Computed values

| crystal | space group | system | method | result |
|---|---|---|---|---|
| SrAl2Ge2 | P-3m1 | - | DFT (r2SCAN) | average on-site force constant of Sr 71 N/m; average on-site force constant of Al 110 N/m; average on-site force constant of Ge 130 N/m |
| CdS | R3m | holes | HSE06+SOC | largest ratio of power factor to scattering time at 300 K 8.8 ×10¹⁰ W/(m K² s); largest ratio of power factor to scattering time at 600 K 26 ×10¹⁰ W/(m K² s); largest ratio of power factor to scattering time at 900 K 47 ×10¹⁰ W/(m K² s) |